Cd4S3Se in P3m1, -0.5% biaxial strain in the (0001) plane
functional: Stillinger-Weber (force field)
volume: 25.3 Å³/atom

zinc manganese telluride (ZnMn2Te4) in Fd-3m
functional: SevenNet-l3i5 (machine-learned potential)
volume: 27.4 Å³/atom